When monoclinic HfNbIr$_2$O$_8$ (space group No. 12) is calculated with DFT-LDA, the electronic DOS in a window of about ±0.4 eV centered on the Fermi energy is 0.316 states/eV per atom.
We ran rev-vdW-DF2 on hexagonal VMnFe$_4$ (space group No. 187) (under biaxial strain of +1.5% in the (0001) plane) (remark: doubtful: the average over energy may be far from the value at the Fermi level itself, and can even change the other way) and found that its electronic DOS in a window of about ±0.4 eV centered on the Fermi energy is 1.389 states/eV per atom and its spin polarization around the Fermi energy is -0.96 %.
When rhombohedral Ru$_2$CoNiSi$_8$ (space group No. 166) is calculated with GGA-PBEsol, the electronic DOS in a window of about ±0.4 eV centered on the Fermi energy is 0.384 states/eV per atom.
When rhombohedral IrCo (space group No. 166) is calculated with rSCAN, the electronic DOS in a window of about ±0.4 eV centered on the Fermi energy is 1.108 states/eV per atom and the largest single-site spin moment (m$_{max}$) is 1.875 μ_B.
We ran GGA-PBEsol on BaSr2Ru3O9 (space group P4/mmm) and found that its electronic DOS in a window of about ±0.4 eV centered on the Fermi energy is 0.586 states/eV per atom, its spin polarization around the Fermi energy is 0.06 % and its largest single-site spin moment (m$_{max}$) is 1.243 μ_B.
We ran GGA-PBEsol on monoclinic Ti$_8$Si$_5$Ge$_3$ (space group No. 6) (under biaxial strain of -1% in the (001) plane) and found that its electronic DOS in a window of about ±0.4 eV centered on the Fermi energy is 0.564 states/eV per atom, its E$_{strained}$ − E$_{unstrained}$ is 2.116 meV per atom and its average of the two in-plane principal stresses (tension taken as positive) is -2.176 GPa.
When cubic CuGa$_5$Se$_8$ (space group No. 216) (in the CuAl$_5$Se$_8$ lattice) is calculated with DFT-LDA, the electronic DOS in a window of about ±0.4 eV centered on the Fermi energy is 0.210 states/eV per atom.
We ran r2SCAN+D3(BJ)-ATM on hexagonal Th$_5$Sb$_3$ (space group No. 193) (at 4 GPa) and found that its electronic DOS in a window of about ±0.4 eV centered on the Fermi energy is 0.996 states/eV per atom.